Simulation summary

According to PET-OMAD-S (machine-learned potential), Zn3SeTe2 in P3m1 has an enthalpy of formation of -0.47 eV per atom.
At the vdW-DF-C09 level, CuGaO2 in P4mm shows a DOS within ~0.2 eV of E_F of 0.381 states/eV per atom.
According to MACE-MPA-0 (machine-learned potential), the tin zinc selenide Sn4ZnSe5 in I4/mmm (pressure: 1.5 GPa) has a V/N of 25.6 Å^3/atom.
At the PBE0@PBE level, the barium magnesium telluride BaMgTe4 in P21/c (in the unit cell of CaMgTe4) shows a computed band gap of 2.33 eV.
According to DFT (PBE), the scandium indium aluminum nitride ScInAl2N4 in P3m1 (-2.25% (11-20) biaxial strain) has a perpendicular strain ε_⊥ along the (11-20) normal of 2.070 %.
At the DFT (PBEsol) level, InB5P6 in Cm (remark: doubtful: it includes the strain energy of another functional's geometry) shows an enthalpy of formation of -0.11 eV per atom.
According to DFT (PBE), the titanium tantalum silicide TiTaSi4 in F222 has a cell parameter a of 4.817 Å, a unit-cell edge length b of 8.339 Å, a lattice parameter c of 8.620 Å, a crystal density of 6.544 g/cm3, an average nearest-neighbour interatomic distance of 2.547 Å and a shortest Ta–neighbor distance in the first coordination shell of 2.595 Å.
According to revTPSS, rock-salt PbSe in Fm-3m (+1% biaxial strain in the (001) plane) (remark: without LO-TO splitting) has a maximum zone-center phonon frequency (no LO-TO splitting) of 60 cm^-1. When unstrained PbSe (Fm-3m) is measured, the zone-centre TO phonon is 44 cm⁻¹ (300 K).
At the DFT (PBE) level, the lead hafnium titanium oxide Pb2HfTiO6 in Pmm2 (+2.4% (001) biaxial strain) shows a computed band gap of 2.29 eV.
According to DFT (PBE), Al3P2As in P3m1 (+0.8% (0001) biaxial strain) has a frequency of the lowest Γ-point optical mode (negative values denote imaginary frequencies) of 79.43 cm^-1 and an orientationally averaged electronic relative permittivity ε_r,∞ of 8.614.
According to SevenNet-0 (machine-learned potential), Al2AsSb in Ima2 has a bulk modulus of 56 GPa.
At the r2SCAN meta-GGA level, Co (cobalt metal) in Im-3m shows a total magnetic moment per atom of 1.92 μB/atom. Experiment gives it a saturation moment per atom of 1.41 μB (bcc).